rock-salt silver chloride, (001) facet, t_film = 14.0 Å / GGA-PBE / electron affinity 4.5 eV; vs measured: AgCl (Fm-3m): electron affinity 3 eV
Mg2SO (P4/mmm), (110) surface, 4.9 Å film / GGA-PBE / electron affinity 2.7 eV
Ga3AlSb4 (P3m1), (11-20) surface, 10.8 Å film / GGA-PBEsol / electron affinity 3.9 eV
rhombohedral AlBN2 (R3m), (11-20) facet, t_film = 8.6 Å / rSCAN / electron affinity 2.3 eV
trigonal Zn2STe (P3m1), (11-20) facet, t_film = 8.1 Å / LDA / electron affinity 3.6 eV
wurtzite boron nitride, (11-20) facet, t_film = 6.4 Å / HSE06@PBE / electron affinity 2.3 eV; vs measured: BN (cubic, F-43m): electron affinity -0.3 eV
Bi2SSe2 (R-3m), sheet, 2 layers / PBE+D3(BJ) / electron affinity 5.1 eV
rhombohedral antimony(III) telluride (R-3m), 2D form, N = 3 layers / HSE / electron affinity 4.3 eV
germanium telluride, thin (100)-oriented layer, roughly 12 angstroms thick / LDA / electron affinity 3.9 eV
monoclinic barium disulfide (C2/c), (010) facet, t_film = 4.8 Å / HSE06@PBE / electron affinity 2.9 eV
phenacite-type germanium nitride, (0001) facet, t_film = 6.2 Å / GGA-PBE / electron affinity 5.1 eV
monoclinic BiSbTe3 (P21/m), 2D form, N = 2 layers / PBE+D3(BJ) / electron affinity 4.3 eV
monoclinic Sn2GeSi (C2/m), (110) facet, 6.1 Å slab, dangling bonds saturated with H / revPBE / electron affinity 3.3 eV
wurtzite MgO (P63mc), (11-20) surface, 9.9 Å film / LDA / electron affinity 3.0 eV; vs measured: MgO (Fm-3m): electron affinity 0.85 eV
rutile titanium dioxide (P42/mnm), (100) facet, t_film = 9.3 Å / GGA-PBE / electron affinity 5.2 eV; vs measured: TiO2 (rutile, P42/mnm): electron affinity 4 eV
germanium selenide, neutral selenium-site vacancy in a sheet, supercell size: 36 atoms / HSEsol (remark: doubtful) / electron affinity 3.6 eV
monoclinic BiSbSeTe2 (Pm), 2D form, 1L / rev-vdW-DF2 (remark: doubtful) / electron affinity 4.7 eV
rhombohedral SiGe (R-3m), (11-20) facet, 5.9 Å slab, dangling bonds saturated with H / GGA-PBE / electron affinity 3.3 eV
SiGe3 (R3m), (11-20) surface, 6.0 Å film, hydrogen-capped / HSE06@PBE / electron affinity 3.1 eV
monoclinic yttrium hafnate (C2/m), (010) facet, t_film = 4.7 Å / GGA-PBEsol / electron affinity 1.9 eV
Mo2SSe3 (Pmn21), sheet, 2 layers / r2SCAN+D3(BJ) (remark: doubtful) / electron affinity 4.5 eV
WSeTe (P-3m1), sheet, 4 layers / HSE06@PBE / electron affinity 3.2 eV
wurtzite boron phosphide (P63mc), (11-20) facet, t_film = 11.2 Å / LAK / electron affinity 4.5 eV
ScInN2, thin (11-20)-oriented layer, roughly 7 angstroms thick / HSE / electron affinity 2.9 eV
body-centered tetragonal zinc oxide, (100) facet, t_film = 8.3 Å / GGA-PBEsol / electron affinity 4.6 eV; vs measured: ZnO (P63mc): electron affinity 4.5 eV
monoclinic In3Cu5O4 (P2), (100) facet, t_film = 4.5 Å / GGA-PBE / electron affinity 3.8 eV
tetragonal MgCdSe2 (I-42d), (110) facet, t_film = 8.5 Å / PBE+D3 / electron affinity 3.9 eV
orthorhombic K2PtS2 (Immm), (010) facet, t_film = 10.3 Å / GGA-PBE / electron affinity 3.8 eV
tetragonal MgZn4S5 (I-4), (100) facet, t_film = 8.6 Å / GGA-PBEsol / electron affinity 4.3 eV
Sn2Ge3SeTe4 (Cm), (010) surface, 8.5 Å film / GGA-PBEsol (remark: doubtful: the k-mesh, or the interpolation on it, may be too coarse) / electron affinity 4.1 eV
orthorhombic Pb2SSe (Pmn21), (100) facet, t_film = 8.6 Å / LDA / electron affinity 3.8 eV
SnGeSe4, 2D form / GGA-PBE / electron affinity 5.6 eV